1. substitutional N on an O site near the amorphous HfO$_{2}$/amorphous InGaZn$_{4}$O$_{7}$ interface, within a-HfO$_{2}$, 1.7 Å beyond interface 2, first shell of 3 Hf: HISS (remark: one site in one model; a metastable level in HSE06; includes a wider rearrangement of the stack; not converged with the cell's size; the same calculation in HSE06 missed its lab check) +5/+4 CTL referenced to the VBM of amorphous InGaZn$_{4}$O$_{7}$ 2.65 eV
2. nitrogen interstitial close to the amorphous Al$_{2}$O$_{3}$/amorphous InGaZn$_{4}$O$_{7}$ interface, 1.7 Å from interface 1 on the a-InGaZn$_{4}$O$_{7}$ side, q = +3: 1 Al + 2 O neighbours, q = -1: 1 O + 3 Zn neighbours: HSE (remark: one site in one model; not converged with the cell's size; its depth differs with its charge; this method missed its lab check) +3/+2 CTL referenced to the VBM of amorphous InGaZn$_{4}$O$_{7}$ 1.24 eV, E$_{c}$ − E(+3/+2), amorphous InGaZn$_{4}$O$_{7}$ 1.23 eV, +3/+2 CTL referenced to the VBM of amorphous Al$_{2}$O$_{3}$ 1.05 eV, E$_{c}$ − E(+3/+2), amorphous Al$_{2}$O$_{3}$ 4.39 eV